1. As2Se3 in non-crystalline form, reaction Se-Se + H2 → Se-H + H-Se of one molecule with one Se-Se bond, at one 2.37 Å bond picked for a low transition state, with the attacked Se bonded to 1 Se and 1 As, and the leaving Se to 1 Se and 1 As at an angle of 86° to the bond, in the product: r2SCAN+rVV10 (remark: a learned potential made the glass) q_Bader(attacked Se) -0.13 e, Bader charge q(Se) of the leaving atom -0.10 e, net Bader charge on the reacting molecule's attacking H -0.03 e, q_Bader(transferred H) -0.03 e
2. GeSe2 in non-crystalline form, reaction Se-Se + CH3OH → Se-OCH3 + H-Se of one molecule with one Se-Se bond, at one 2.38 Å bond picked for a low transition state, with the attacked Se bonded to 1 Ge and 1 Se, and the leaving Se to 1 Ge and 1 Se at an angle of 96° to the bond, with the molecule beside it, before it reacts: r2SCAN+rVV10 (remark: a learned potential made the glass) q_Bader(attacked Se) -0.24 e, Bader charge q(Se) of the leaving atom -0.29 e, AIM charge on the oxygen atom from the reactant molecule -1.16 e, q_Bader(transferred H) 0.59 e